Within r²SCAN, K5BiO5 (C2/m) is found to have a cell volume per atom of 19 Å^3/atom.

Within r²SCAN, CsRbCaSi₄ (P2₁/m) is found to have a cell volume per atom of 31 Å^3/atom.

Within r²SCAN, CdVF4 (I41md) is found to have a ρ_calc of 4.81 g/cm^3, an energy relative to the most stable decomposition products of 80 meV/atom and a cohesive energy per atom of 4.28 eV atom⁻¹.

Within r²SCAN, TlCu₄S₃ (P4/mmm) is found to have a formation energy per atom of -0.3 eV atom⁻¹.

YB₆ (yttrium hexaboride) (Pm3̄m) was studied in r²SCAN, where its ρ_calc equals 3.73 g/cm^3, its cohesive energy per atom equals 6.36 eV atom⁻¹ and its electronic density of states at the Fermi level N(EF) equals 0.11 per eV per atom. Measurements on it find a density of 3.72 g/cm³ (cubic, theoretical density).

MnWN2 (Pbcm) was studied in r²SCAN, where its compression modulus equals 267 GPa.

CuCrF6 (P2221) was studied in r2SCAN+U, where its ρ_calc equals 4.51 g/cm^3 and its energy relative to the most stable decomposition products equals 31 meV/atom.

K₂TlAg₃S₃ (Cmcm) was studied in r2SCAN+rVV10, where its formation energy per atom equals -0.6 eV atom⁻¹.

MoAl₄ (C2) was studied in r²SCAN, where its ρ_calc equals 4.47 g/cm^3, its energy relative to the most stable decomposition products equals 33 meV/atom, its cohesive energy per atom equals 4.27 eV atom⁻¹ and its electronic density of states at the Fermi level N(EF) equals 0.33 per eV per atom. In the lab, MoAl4 (Cm) shows a density of 4.287 g/cm³ (X-ray).

La₂Pd₂Sn (P4/mbm) was studied in GGA-PBE, where its cell volume per atom equals 25 Å^3/atom.

K2CdGe5S12 (P1) was studied in r2SCAN+rVV10, where its cell volume per atom equals 24 Å^3/atom.

LiAgGa2S4 (I-4) was studied in GGA-PBE, where its net magnetic moment μ equals 0.0 μB per atom.

Within G0W0 with the Bethe-Salpeter equation (from r2SCAN), CsCaAs (P4/nmm) (remark: estimated for the indirect exciton, with the direct one at 2.41 eV) is found to have a calculated optical gap E_opt from G_0W_0 plus the Bethe-Salpeter equation of 2.22 eV.

Within r²SCAN, LiSrVO₄ (lithium strontium vanadate) (I4̄) is found to have a calculated min. direct gap of 4.04 eV.

ordered Hg₀.₅Cd₀.₅O (Cmcm) was studied in r²SCAN, where its net magnetic moment μ equals 0.0 μB per atom.

ordered SbTe₀.₅Se₀.₅ (P3m1) was studied in r2SCAN+rVV10, where its net magnetic moment μ equals 0.0 μB per atom.